Calculated properties

MgPdF₆ (space group R3̄)
functional: LDA
bulk modulus B_0: 46 GPa

V₂BrClF₄ (space group P2₁/m)
functional: r2SCAN+U+rVV10
G: 21 GPa
elastic modulus (E): 54 GPa

SiPO₃N (space group P1), temperature: 300
functional: r2SCAN
max. principal κ_L (300 K, BTE, r2SCAN): 28.55 W/m·K
average lattice thermal conductivity κ_L at 300 K without isotope scattering (Boltzmann transport equation, r2SCAN): 25.81 W/m·K
τ_4ph⁻¹/τ_tot⁻¹ for heat-carrying modes (r2SCAN-BTE, T = 300 K): 20.0 %
mean free path above which phonons carry half of the heat at 300 K (Boltzmann transport, r²SCAN): 27.5 nm
BTE-calculated LTC along the a axis at 300 K using r2SCAN: 26.42 W/m·K
component of the lattice thermal conductivity tensor along b at 300 K (DFT-r2SCAN, BTE): 28.15 W/m·K

Hf₂ZrTiN₄ (space group R3̄m)
functional: r2SCAN
E_form: -1.90 eV/atom

Ti2NbGaH (space group P4/mmm), (112) surface
functional: PBEsol
surface energy γ: 2.21 J/m²

YCuZn₄ (space group P6̄m2)
functional: PBEsol
theoretical density: 7.28 g/cm3
ΔE vs. competing phases: -1 meV per atom
total density of states (TDOS) at E_F: 0.35 per eV per atom

MgGeS₂ (space group P3̄m1), carriers: holes, per-atom: 0.1
functional: r2SCAN
remark: the doped crystal may be unstable
r2SCAN superconducting transition temperature at a doping of 0.1 holes per atom: 30.4 K
anisotropic T_c at a doping of 0.1 holes per atom (r2SCAN): 29.7 K
r2SCAN electron-phonon coupling constant λ at a doping of 0.1 holes per atom: 3.06
ω_log (r2SCAN, 0.1 holes/atom): 10.3 meV

BaPr₃Cu₄ (space group P3m1)
functional: r2SCAN+rVV10
E_form: -0.06 eV/atom

(010)-oriented Nb₅SiSb₂ surface (space group Pnma)
functional: r2SCAN+rVV10
surface energy γ: 1.45 J/m²

LuHO (space group Pnma)
functional: DD-r2SCANH with spin-orbit coupling
calculated bandgap: 4.66 eV

Hg2In4Pb3 (space group P-3m1)
functional: r2SCAN
bulk modulus B_0: 35 GPa

CaGaSiAs₃ (space group Cc)
functional: HSE06
calculated bandgap: 1.82 eV